Computed values

α-quartz SiO2(0001) with 9.7 geminal silanols per nm², etch step (*O)SiF3 + HCl(g) + NH3(g) → *OH + NH3(g) + SiClF3(g) (HCl breaking the last Si-O back bond, with NH3 as the proton's relay; once the site has reacted with 1 HF), 1.44 nm² cell by HSE06-D3(BJ)//r2SCAN+rVV10 with a ωB97M-V cluster correction (remark: r2SCAN+rVV10 missed its lab check on barriers; a barrierless path may exist; a higher saddle may lie on the way; a proton is already shared or passed in the adsorbed state; the saddle covers only a later part of the step) → activation barrier (from the adsorbed state) 1.64 eV, overall barrier (largest rise from any state to a later one, desorption included) 1.66 eV
β-Si₃N₄(0001) with a mixed termination of 6.0 NH₂ nm⁻² and 6.0 NH nm⁻², etch step (*N)2(*NH)SiCl + HF(g) → (*N)2(*NH)SiF + HCl(g) (HF replacing Cl), periodic slab with a lateral area of 1.50 nm² by r2SCAN+rVV10 (remark: this method missed its lab check on barriers) → activation barrier (from the adsorbed state) 1.74 eV
clean Ge(111)-2×2 adatom surface, reaction Si3H8(g) → Si3H7* + H* (dissociative adsorption; Si3H7 goes to the Ge rest atom and H to the Ge adatom) at an adatom and the nearest rest atom (bare Ge and bare Ge), 1.66 nm² slab cell by HSE06-D3(BJ)//r2SCAN+rVV10 (remark: r2SCAN+rVV10 missed its lab check on barriers) → activation barrier (from the adsorbed state) 0.56 eV, transition-state energy (relative to the separated reactants) -0.15 eV, reverse barrier 1.43 eV, overall barrier (largest rise from any state to a later one) 0.56 eV